DFT results

crystal & space group & theory & effective DOS N$_v$ (T = 300 K) [cm^-3] & splitting between the top valence band and the next same-spin band [eV] & energy distance to the opposite-spin VBM [eV] \\
\hline
Co$_6$OF$_{11}$ & C2 & r2SCAN+U & 2e+21 & 0.00 & 0.03 \\